{"compound": "Ag2CdSiS4", "space_group": "Pmn21", "method": "B3LYP", "K0 [GPa]": 51}
{"compound": "MgHfNi2Bi2", "space_group": "#122", "method": "DFT (r2SCAN)", "K0 [GPa]": 99}